First-principles data

With HSE06, we obtain for NbY<sub>6</sub>S<sub>12</sub> (No. 148) a formation enthalpy of -1.9 eV per atom. Calculations on Zn<sub>4</sub>Cd<sub>3</sub>Se<sub>7</sub> (No. 160) with r²SCAN+rVV10 yield a formation enthalpy of -0.8 eV per atom. Calculations on Cd<sub>3</sub>NCl<sub>2</sub>I (No. 6) with r²SCAN+rVV10 yield a theoretical density of 4.970 g/cm³, a ⟨d<sub>NN</sub>⟩ of 2.368 angstrom, an a-axis lattice constant of 6.723 angstrom, a length of lattice vector b of 3.995 angstrom, a unit-cell edge length c of 6.846 angstrom and a conventional unit cell angle β of 93.87 °. With PET-MAD-S 1.6 (machine-learned potential), we obtain for Al<sub>3</sub>InAsSb<sub>3</sub> (No. 156) a lowest zone-center optical phonon frequency (negative if imaginary) of 32.80 cm-1. Calculations on Ca<sub>3</sub>Sr<sub>3</sub>GeO<sub>8</sub> (No. 12) ((001) plane strained biaxially by -3%) with vdW-DF-C09 yield a calculated minimum direct band gap of 2.130 eV. Calculations on ZrS<sub>2</sub> (No. 166) (at a pressure of 1 GPa) with PET-OMAD-S+D3(BJ) (machine-learned potential) yield an average volume per atom of 20 Å^3/atom. With r2SCAN, we obtain for Au<sub>2</sub>Co<sub>2</sub>Mo (No. 164) a near-Fermi-level density of states (DOS, window half-width ≈ 0.2 eV) of 0.826 states/eV per atom, a spin polarisation in the vicinity of the Fermi level of -35.23 % and a largest single-site spin moment (m<sub>max</sub>) of 1.842 μ_B. With PBEsol, we obtain for AlMg<sub>2</sub>Si (No. 38) (using the Mg<sub>2</sub>GaSi cell parameters) a λ of 0.368 and an average distance an electron travels between collisions at 300 K of 14.27 nm. With r²SCAN+D3(BJ), we obtain for Mg2AlIn3O8 (R-3m) (remark: doubtful: it includes the strain energy of another functional's geometry) a formation enthalpy of -2.4 eV per atom. With PBEsol, we obtain for CdAg<sub>2</sub>SiTe<sub>4</sub> (No. 121) an incompressibility of 48 GPa. Calculations on Mo<sub>2</sub>NbZrN<sub>4</sub> (No. 25) with PET-OMat-S (machine-learned potential) yield a polycrystalline shear modulus in the Voigt-Reuss-Hill approximation of 162.9 GPa, an isotropic Young's modulus in the Voigt–Reuss–Hill (VRH) scheme of 415.2 GPa, a Hill-averaged Poisson ratio of 0.274, a longitudinal sound velocity v<sub>l</sub> (polycrystalline) of 7.897 km/s, a speed of sound (shear waves, polycrystal) of 4.406 km/s and a Θ<sub>D</sub> (elastic) of 663.1 K. Calculations on In<sub>6</sub>Sr<sub>4</sub>O<sub>12</sub>Te (No. 217) with SevenNet-0 (machine-learned potential) yield an average volume per atom of 24 Å^3/atom.